Calculated properties

| crystal | space group | system | method | remark | V/N [Å³ per atom] |
|---|---|---|---|---|---|
| Mg2LiY | P4/mmm | 4 + 4 superlattice | HSE | - | 24.5 |
| RuPtCuAl3 | Cmmm | 1 + 1 superlattice | GGA-PBEsol | - | 13.4 |
| Ag1 Au1 Ti2 | #10 | (2+2) SL | HISS | doubtful | 17.3 |
| Ir3 Rh3 Sn2 | #166 | (2+2) SL | GGA-PBEsol | - | 15.1 |
| H2 In2 S1 Se1 | #6 | (2+2) SL | HSE06+D3 | - | 23.9 |
| Cd1 Cu2 Ge1 S2 Se2 | #111 | (2+2) SL | r²SCAN | - | 21.4 |
| Ag1 Cd1 La1 P2 | #156 | - | BEEF-vdW | - | 23.1 |
| Br1 Ge1 I1 | #164 | (4+4) SL | rev-vdW-DF2 | - | 32.6 |